Within PBEsol, the step along [3-31] on the (110) surface of WSi2 (C11b structure, unreconstructed, one layer high, from the vicinal (5 4 -3) surface with terraces 10.2 Å wide) (remark: rough, as it depends on the slab's thickness; such dipoles came out smaller than the few measured ones) is found to have a step-edge dipole p_step per unit cell along the step (positive if the work function drops) of 0.021 D.

Within r²SCAN+rVV10, wurtzite GaN with Zn on 16.7% of the cation sites and Si on 16.7% of the cation sites ((0001) film at 0% biaxial strain, one quasi-random Ga32Zn8Si8N48 cell, lowest unconstrained path found for polarization reversal in 48 formula units) (remark: not checked against measurements) is found to have a switching barrier Eb of 114.7 meV per formula unit.

Within HSE06 ΔSCF on r²SCAN geometries, Sb on Ga's site in zinc-blende GaP in F-43m (charge +2, atom: P with 3 Ga at 2.41 Å and 1 Sb at 2.49 Å, 2.5 Å from the defect) (remark: such values missed their lab check, which had only other elements; one k-point can split like atoms by about 0.3 eV) is found to have a binding-energy shift of the P 2p photoemission peak from its position in the defect-free material of 1.28 eV.

Within harmonic transition-state theory on RPBE//rev-vdW-DF2, the reaction Sc(N(CH3)2)3* + H* → Sc(N(CH3)2)2* + HN(CH3)2* on Sc/Si-terminated ScSi(010) (axes c < a < b) (remark: the saddle is only one stage's, and another may be higher; DFT didn't follow the whole path) is found to have a log10 of the forward rate constant in s⁻¹ at 200 °C, per site at unit coverages of -6.1, a log10 of the forward rate constant in s⁻¹ at 300 °C, per site at unit coverages of -2.9, a log10 of the forward rate constant in s⁻¹ at 400 °C, per site at unit coverages of -0.5 and a 300 °C reverse rate constant per site at unit coverages, log10(k/s⁻¹) of 6.1.

the splitting of Al(C2H5)3* into Al(C2H5)2* and C2H5* on the aluminum-terminated (100) face of RuAl already carrying 5.6 adsorbed chlorine atoms per square nanometer (supercell area of 1.07 nm²) was studied in rev-vdW-DF2 (remark: this method missed its lab check on clean surfaces' barriers; the search may have missed a lower arrangement of the layer), where its barrier height from the adsorbed reactant to the transition state equals 0.30 eV.

Within RPBE//rev-vdW-DF2, HCOOH(a) → COOH(a) + H(a) on Ir(111) precovered with 1.9 hexafluoroacetylacetonato ligands/nm² (1.61 nm² cell, hfac: hexafluoroacetylacetonate) is found to have a reverse barrier referenced to the products adsorbed separately of 0.87 eV.

An O atom (neighbours In at 2.11 Å (which has 6 O), In at 2.11 Å (5 O), In at 2.17 Å (6 O), In at 2.58 Å (4 O); 3.72 Å from the defect) at an O vacancy holding one H (charge -1; as H on metal; the missing O was bonded to 2 In and 2 Zn; nearest metals Zn at 1.9 Å, In at 2.2 Å, In at 2.3 Å, Zn at 2.3 Å and Zn at 3.0 Å) in amorphous InGaZnO_x (In/Ga/Zn molar ratio 3/1/1) was studied in HSE06 ΔSCF on r²SCAN geometries (remark: not checked against measurements; a learned potential made the glass; it may ionize in a larger cell; metals trap two of the electrons, and in HSE06 such forms are almost never as stable as charge +1; without the cell's charged background, about 0.2 eV higher per unit of positive charge), where its O 1s chemical shift in binding energy, referenced to the average of all O sites in the defect-free film equals -0.25 eV.

Pca2₁ Hf0.5Zr0.5O2 with La on 6.25% and W on 3.12% of the cation sites (zero stress, single Zr15Hf14La2WO64 SQS, single domain, axis 1 ∥ long axis, axis 3 ∥ P (fluorite reference)) was studied in r²SCAN+rVV10 (remark: not checked against measurements), where its piezo coefficient d33 equals -2.9 pm/V, its piezo coefficient d31 equals -4.6 pm/V, its piezo coefficient d32 equals -2.0 pm/V, its piezo coefficient d15 equals -3.5 pm/V, its piezo coefficient d24 equals 7.7 pm/V and its effective piezoelectric coefficient d33,f of a clamped film along c equals -4.90 pm/V.